First-principles data

NbMoSe4, Ga-on-Nb substitution (Ga(Nb)) in a sheet, 16.7% Ga-doped by DFT (PBE) (remark: doubtful) → electronic DOS in a window of about ±0.4 eV centered on the Fermi energy 0.479 states/eV per atom
AgCuAl2(11-20) in #160, t_film = 7.2 Å by DFT (PBE) → electronic DOS in a window of about ±0.2 eV centered on the Fermi energy 0.331 states/eV per atom
sodium bismuth sulfide(11-20) in #166, t_film = 6.0 Å by MACE-MPA-0+D3(BJ) (machine-learned potential) → E_surf 0.83 J/m2
RuAl2, (10-10) film, about 15 Å thick ({211} on the underlying cubic axes), with Ge for the outermost Al by DFT (PBEsol) → electronic DOS in a window of about ±0.2 eV centered on the Fermi energy 0.600 states/eV per atom
NbZrO4 in #115, neutral O-site vacancy (V(O)) (10-fold site), 24-atom host supercell by DFT (PBEsol) (remark: doubtful) → electronic DOS in a window of about ±0.4 eV centered on the Fermi energy 0.425 states/eV per atom
TiGeO4 in #30 by B3LYP (remark: doubtful: it includes the strain energy of another functional's geometry) → ΔE_mix vs. Pbcn GeO2 and Pbcn TiO2 13.39 meV per atom
MoReS2Te2 in #8, sheet, 2-layer-thick film by r2SCAN+rVV10 (remark: doubtful) → E_vac − E_F 3.83 eV
MgY in #187, neutral Mg antisite on the Y site (Mg(Y)) (next to 12 Y), magnesium-rich, 24 atoms/cell by DFT (r2SCAN) → energy of formation -0.07 eV